ωB97M-V//r2SCAN+rVV10 run on amorphous HfO2 surface with an OH density of 6.7 nm⁻², reaction [C3H7O]* + Hf(NMe2)4 → NMe2* + [C3H7O]Hf(NMe2)3 (Hf(NMe2)4 = tetrakis(dimethylamido)hafnium) at a full inhibitor layer of isopropanol (bound by iPrOH + OH* → C3H7O* + H2O; 5.0 per nm²), less one molecule per cell,, surface cell area 1.19 nm² (remark: not checked against measurements; an unconfirmed saddle; one patch of a glass that a learned potential made) finished: transition-state energy relative to the separated reactants = 1.85 eV, ΔE‡ (from the adsorbed state) = 2.65 eV